Simulation summary

We ran r2SCAN on r2SCAN+rVV10 geometries on a surface O atom (bonded to H and 2 Al, and to Hf of the adsorbate; donating 2 H bonds to O; level with the adsorbate-free surface's top heavy atom; one of 3 alike) beside intact adsorbed HfBr4 on hydroxylated alpha-phase Al$_2$O$_3$ (0001) with 15.3 × 10¹⁴ bridging OH groups per cm² (coverage 0.73 × 10¹⁴ cm⁻²) and found that its Bader charge of O (ground state) is -1.48 e, its Bader charge of O (with the core hole, counting its charge) is -0.94 e and its range of the initial-state O 1s shifts over the like atoms (highest less lowest) is 0.24 eV.